DFT results

Within DFT (r2SCAN), an As vacancy near the interface of Al2O3 on Ga-terminated GaAs(001) (7.6 Å into the GaAs from interface 1, the upper cation-terminated (001) face of GaAs against Al2O3, at a site bonded to 4 Ga) (remark: one site in one model; the defect moves or rebonds away from this site; not converged with the cell's size; the same calculation in HSE06 missed its lab check) is found to have a defect transition level (-1/-3) above E_V of GaAs of 0.69 eV.
oxygen vacancy (V_O) in the vicinity of the HfO2/GaAs(110) interface (a-HfO2, 4.2 Å from interface 1 = upper GaAs(110) surface in contact with HfO2, 4×Hf coordination) was studied in TASK (remark: one site in one model; a metastable level in HSE06; includes a wider rearrangement of the stack; not converged with the cell's size; the same calculation in HSE06 missed its lab check), where its defect transition level (+1/0) above E_V of GaAs equals 0.19 eV.